compound  space group  case  functional  remark  result
moganite (SiO2)  -  +3% shear strain between [010] and [001]  PET-MAD-S 1.6 (machine-learned potential)  -  energy relative to the unstrained cell 0.535 meV/atom; shear stress 0.377 GPa
Ga4Pb4GeS12  P-42_1c, #114  +1.2% biaxial strain in the (001) plane  PET-OMAD-S (machine-learned potential)  -  energy relative to the unstrained cell 1.348 meV/atom; mean in-plane stress, positive in tension 0.766 GPa
Al3GaAs2P2  Pm, #6  -3% uniaxial strain along [010]  PBEsol  -  energy relative to the unstrained cell 7.467 meV/atom; uniaxial stress, positive in tension -3.748 GPa
Mn2VZrHf2Si4  Cm, #8  +2.4% uniaxial strain along [010]  r2SCAN  -  energy relative to the unstrained cell 4.861 meV/atom; uniaxial stress, positive in tension 4.198 GPa
3R-InSe  -  +2% uniaxial strain along [1-100]  rev-vdW-DF2  -  energy relative to the unstrained cell 1.838 meV/atom; uniaxial stress, positive in tension 0.993 GPa
Ga4NiCo2Y  R-3m, #166  -1.5% uniaxial strain along [0001]  MACE-MPA-0 (machine-learned potential)  -  energy relative to the unstrained cell 1.404 meV/atom; uniaxial stress, positive in tension -1.943 GPa
MgHg5Te6  P3m1  +1.5% uniaxial strain along [11-20]  SevenNet-l3i5 (machine-learned potential)  -  energy relative to the unstrained cell 0.745 meV/atom; uniaxial stress, positive in tension 0.431 GPa
HfBa2Se4  P2_1/m, #11  +3.38% shear strain between [100] and [010]  MACE-MPA-0 (machine-learned potential)  -  energy relative to the unstrained cell -0.471 meV/atom; shear stress -0.078 GPa
HfTi3C2N2  Pmmm  +1% biaxial strain in the (001) plane  GFN1-xTB (tight binding)  -  energy relative to the unstrained cell 2.897 meV/atom; mean in-plane stress, positive in tension 3.926 GPa
PbNb5  Cmmm, #65  +3.6% shear strain between [001] and [100]  PET-MAD-S 1.6 (machine-learned potential)  -  energy relative to the unstrained cell 3.878 meV/atom; shear stress 1.894 GPa
ZnCd3S3Te  P3m1, #156  -2% uniaxial strain along [11-20]  PBEsol  -  energy relative to the unstrained cell 1.487 meV/atom; uniaxial stress, positive in tension -0.925 GPa
GaB2As3  P6_3mc, #186  +1% biaxial strain in the (0001) plane, other dimensions held  r2SCAN  -  energy relative to the unstrained cell 2.646 meV/atom; mean in-plane stress, positive in tension 2.561 GPa
Hf2CN4  P-3m1, #164  +3% biaxial strain in the (0001) plane, other dimensions held  PET-OMat-S+D3(BJ) (machine-learned potential)  -  energy relative to the unstrained cell 25.96 meV/atom; mean in-plane stress, positive in tension 10.53 GPa
Ni2FeTe4  C2/m, #12  -0.5% biaxial strain in the (100) plane  PET-OMat-S (machine-learned potential)  -  energy relative to the unstrained cell 0.400 meV/atom; mean in-plane stress, positive in tension -0.648 GPa
Ni3CoTi4Si4  Pm, #6  -4.5% uniaxial strain along [010]  PET-OMat-S (machine-learned potential)  -  energy relative to the unstrained cell 11.94 meV/atom; uniaxial stress, positive in tension -6.049 GPa
AlIn2Cd3  Cmmm, #65  -3.6% biaxial strain in the (001) plane  PBEsol  doubtful  energy relative to the unstrained cell 16.97 meV/atom